DFT results

[r²SCAN] LaNiAsO (space group #129): density = 6.87 g/cm³, energy above competing phases = -70 meV/atom, cohesive energy = 5.62 eV/atom, states at Fermi level = 0.38 per eV per atom
[HSE] Ba8HfGe7O24 (space group #1), NSP calculation: density = 5.17 g/cm³
[r²SCAN] Ga32Al15AsO72 (space group #143): density = 5.72 g/cm³, energy above competing phases = 41 meV/atom, cohesive energy = 5.35 eV/atom
[r²SCAN] PrAg2Al3 (space group #191): density = 6.23 g/cm³, energy above competing phases = -12 meV/atom, states at Fermi level = 0.26 per eV per atom